First-principles data

Q: What does AM05 give for Ga2AlPAs2 (space group P3m1, #156) ((11-20) in-plane biaxial strain of +1.5%, no out-of-plane cell relaxation)?
A: The hole mass (harmonic mean over directions) is 0.130 m_e.